Task: estimate the rev-vdW-DF2 result for Zn in place of one Ni atom 4.0 Å below the Ni/Si-terminated NiSi(111) surface (axes b < a < c).
Answer: Zn height above the topmost atoms of the clean surface -3.90 angstrom, off-site relaxation distance of zinc 0.10 angstrom, r(Zn–nearest Si) 2.40 angstrom, r(Zn–nearest Ni) 2.61 angstrom, Bader net atomic charge Q(Zn) 0.06 e and maximum host-atom displacement Δr_max 0.17 angstrom